Calculated properties

Ca$_{2}$OsO$_{6}$ in P4$_{2}$/mnm, #136 by r2SCAN → net magnetization 0.00 μB per atom
HfW7 in C2/m by r2SCAN → incompressibility 282 GPa
Fe$_{4}$Ni$_{5}$P$_{4}$ in I4/m, #87 by r2SCAN → max. atomic moment 2.53 Bohr magnetons, saturation magnetisation μ_0M_s 0.00 T, spin polarization ratio at the Fermi energy (absolute value) 0.00 %, magnetic energy difference ΔE = E$_{other}$ − E$_{FM}$ (lowest-energy other order) -20 meV per magnetic atom
W$_{2}$AlB$_{2}$ in I$\bar{4}$m2, #119, neutral Al vacancy, Al-rich limit by r2SCAN → E$_{f}$ 0.37 eV